Calculated properties

According to r2SCAN, the cesium sodium copper sulfide CsNa$_2$CuS$_2$ in P4mm has a calculated band gap E$_g$ of 0.84 eV.
At the PET-OMAD-S (machine-learned potential) level, titanium monosilicide (TiSi) in Cmmm shows a cell volume per atom of 14.1 Å^3/atom.
According to PBEsol, HfNb intermetallic in P2$_1$/m (remark: without LO-TO splitting) has a highest-frequency Γ mode without LO–TO splitting of 188 1/cm.
At the PBE0 level, Zn$_4$SSe$_2$Te in P3m1 shows a calculated band gap E$_g$ of 2.04 eV.